| Compound | Symmetry | System | Theory | Remark | Result |
|---|---|---|---|---|---|
| wurtzite AlN | P63mc | O on N's site next to a vacancy of N, charge -1, spin 1/2, about Cs symmetry, nucleus: Al with 4 N at 1.88 to 1.91 Å, 3.44 Å from the atom with the most spin, mean of 2 alike | PBEsol on HSE06 geometries | the sign means little, as η is near 1 | ²⁷Al quadrupolar coupling constant -2.66 MHz |
| α-Al2O3 | R-3c, No. 167 | Va_Al center, charge -2, spin 1/2, about C1 symmetry, nucleus: Al with 6 O at 1.91 to 1.93 Å, part of the defect, 3.76 Å from the atom with the most spin | PBEsol on HSE06 geometries | - | ²⁷Al quadrupolar coupling constant 3.67 MHz; N↑ − N↓ in the atom's Voronoi cell 0.000 electrons |